Calculated properties

| Formula | System | Theory | Result |
|---|---|---|---|
| Si(110), with one H on each top Si atom | recoil ejection of SiH from the surface, kick 25° from the outward normal at a random open azimuth to the group SiH as a whole, which has 3 Si-Si bonds to the surface and whose Si lies 1.22 Å below the highest atom, 1.25 nm² cell at 0 K, one trajectory after a recoil of 11.61 eV | r2SCAN molecular dynamics | SiH restoring force (t = 7.28 fs) 2.93 eV/Å; SiH restoring force (t = 13.63 fs) 3.42 eV/Å; SiH restoring force (t = 21.46 fs) 3.18 eV/Å; SiH restoring force (t = 30.11 fs) 2.46 eV/Å; SiH restoring force (t = 40.53 fs) 1.57 eV/Å; SiH restoring force (t = 53.05 fs) 1.41 eV/Å |
| slab of Si0.5Ge0.5(100)-(2×1) with one H at each end of every surface dimer | recoil ejection of SiH from the surface, kick 25° from the outward normal at a random open azimuth to the group SiH as a whole, which has 3 Si-Ge bonds to the surface and whose Si lies 1.47 Å below the highest atom, 1.22 nm² cell at 0 K, one trajectory after a recoil of 8.095 eV | r2SCAN molecular dynamics | SiH restoring force (t = 138.88 fs) -0.18 eV/Å; SiH restoring force (t = 178.57 fs) 0.35 eV/Å |